First-principles data

## beta-HfMo2O8 in C2/c, Zr substituting for Hf, 1 in 4
r2SCAN results
remark: doubtful
substitution energy: 0.13 eV

## Al2 Nb1 O8 Ta1 in P2
TASK results
onset of strong absorption (10 per μm): 4.750 eV
reflectance at 589 nm: 12.46 %
refractive index at 589 nm: 2.091
extinction coefficient at 589 nm: 0.000
refractive index at 193 nm: 2.305
extinction coefficient at 193 nm: 1.084

## C2 Ga1 Sb1 Sc4 in P-6m2, (11-20) facet, 5.0 Å thick film
vdW-DF3-opt2 results
density of states within about 0.2 eV of the Fermi level: 0.402 states/eV per atom

## CaAu2Al in R-3m, (11-20) surface, 6.7 Å film
HSE06 results
work function: 3.11 eV